First-principles data

According to DFT (PBE), ordered Si0.125Ge0.875 [P-42m] (under -1.5% of biaxial strain in the (001) plane) has a unit-cell parameter a of 5.631 Å and a unit-cell edge length c of 5.791 Å.
According to r2SCAN meta-GGA, an As_Te center in a sheet of Hf3S2Se2Te2 (1 in 6) has a unit-cell parameter a of 3.734 Å, a lattice constant b of 19.65 Å, a vertical distance between the top and bottom atoms of 3.836 Å, an average distance from the dopant site to its 3 nearest neighbors of 2.617 Å and an areal strain based on area per atom of -1.490 %.